Computed values

We ran r2SCAN+U+rVV10 on MoBr2Cl in C2/c, No. 15 and found that its density is 4.74 g/cm³ and its energy above competing phases is 96 meV/atom.
When BaAgIn in P-6m2, No. 187 is calculated with DFT-r2SCAN, the density is 6.20 g/cm³, the energy above competing phases is 63 meV/atom, the cohesive energy is 2.85 eV/atom and the states at Fermi level is 0.67 per eV per atom.